DFT results

We ran RPBE//rev-vdW-DF2 on the reaction cyclo[CH2CHCHCHCHCH]* → C6H6* + H* on Si-terminated C49-TiSi2(021) (axes a < c < b) (remark: the surface itself rearranges) and found that its E_TS − E_IS, with the adsorbed reactant as initial state is 0.28 eV.
When CH2NH2(ads) → CH2NH(ads) + H(ads) on the Mo(110) surface is calculated with r²SCAN+rVV10//rev-vdW-DF2 (remark: not checked against measurements), the reaction energy at infinite separation of the adsorbed species is -0.96 eV.